Computed values

Compound & Symmetry & Case & Method & Cleavage energy [J/m2] \\
\hline
ZnPS3 & R-3 & sheet, 2 layers & SevenNet-l3i5+D3(BJ) (machine-learned potential) & 0.34 \\